Calculated properties

| crystal | symmetry | theory | result |
|---|---|---|---|
| monoclinic Sc$_{4}$PI$_{5}$ | C2/m | r2SCAN+rVV10 | V$_{zz}$ at the P nucleus -1.50 ×10²¹ V/m²; η$_{Q}$(P) 0.38 |
| rhombohedral HgCrCl$_{3}$ | R$\bar{3}$ | r2SCAN+U+rVV10 | V$_{zz}$ at the Cr nucleus 0.22 ×10²¹ V/m²; η$_{Q}$(Cr) 0.00; magnitude of e²qQ/h at the Cr site 0.784 MHz; highest-frequency Cr NQR line 0.392 MHz; V$_{zz}$ at the Cl nucleus -12.9 ×10²¹ V/m²; η$_{Q}$(Cl) 0.25 |
| h-gallium monotelluride | - | r2SCAN+rVV10 | V$_{zz}$ at the Ga nucleus -7.87 ×10²¹ V/m²; η$_{Q}$(Ga) 0.00; magnitude of e²qQ/h at the Ga site 32.6 MHz; highest-frequency Ga NQR line 16.3 MHz; V$_{zz}$ at the Te nucleus -16.8 ×10²¹ V/m²; η$_{Q}$(Te) 0.00 |
| trigonal LiBiMgBr$_{6}$ | P$\bar{3}$1c | r2SCAN+rVV10 | V$_{zz}$ at the Br nucleus -21.4 ×10²¹ V/m²; η$_{Q}$(Br) 0.74; magnitude of e²qQ/h at the Br site 160 MHz; highest-frequency Br NQR line 86.8 MHz |
| tetragonal Ta$_{2}$Tc | I4/mmm | DFT (r2SCAN) | V$_{zz}$ at the Ta nucleus 3.29 ×10²¹ V/m²; η$_{Q}$(Ta) 0.00; magnitude of e²qQ/h at the Ta site 252 MHz; highest-frequency Ta NQR line 54.0 MHz; V$_{zz}$ at the Tc nucleus -0.52 ×10²¹ V/m²; η$_{Q}$(Tc) 0.00 |
| orthorhombic Cs$_{2}$TiS$_{3}$ | Cmcm | r2SCAN+rVV10 | V$_{zz}$ at the Cs nucleus -5.92 ×10²¹ V/m²; η$_{Q}$(Cs) 0.74; magnitude of e²qQ/h at the Cs site 0.491 MHz; highest-frequency Cs NQR line 0.099 MHz; V$_{zz}$ at the Ti nucleus -1.26 ×10²¹ V/m²; η$_{Q}$(Ti) 0.95 |
| monoclinic Ag$_{2}$Ga$_{4}$Al$_{3}$ | C2/m | DFT (r2SCAN) | V$_{zz}$ at the Ag nucleus 5.32 ×10²¹ V/m²; η$_{Q}$(Ag) 0.41 |
| tetragonal TiRhIn | P4/mmm | DFT (r2SCAN) | V$_{zz}$ at the Ti nucleus 2.22 ×10²¹ V/m²; η$_{Q}$(Ti) 0.00; magnitude of e²qQ/h at the Ti site 13.2 MHz; highest-frequency Ti NQR line 2.84 MHz; V$_{zz}$ at the Rh nucleus -2.81 ×10²¹ V/m²; η$_{Q}$(Rh) 0.00 |
| monoclinic Cs$_{2}$MgNp$_{2}$S$_{6}$ | C2/m | r2SCAN+rVV10 | V$_{zz}$ at the Cs nucleus -14.2 ×10²¹ V/m²; η$_{Q}$(Cs) 0.04; magnitude of e²qQ/h at the Cs site 1.18 MHz; highest-frequency Cs NQR line 0.253 MHz; V$_{zz}$ at the Mg nucleus -0.25 ×10²¹ V/m²; η$_{Q}$(Mg) 0.86 |
| triclinic CeZr$_{7}$O$_{16}$ | P1 | DFT (r2SCAN) | V$_{zz}$ at the Ce nucleus 11.6 ×10²¹ V/m²; η$_{Q}$(Ce) 0.47 |
| hexagonal YSc$_{3}$Mg$_{3}$ | P6$_{3}$/m | DFT (r2SCAN) | V$_{zz}$ at the Mg nucleus 0.29 ×10²¹ V/m²; η$_{Q}$(Mg) 0.62; magnitude of e²qQ/h at the Mg site 1.42 MHz; highest-frequency Mg NQR line 0.400 MHz |
| KMnScF6 | P-31c | r2SCAN+U | V$_{zz}$ at the F nucleus 2.79 ×10²¹ V/m²; η$_{Q}$(F) 0.96 |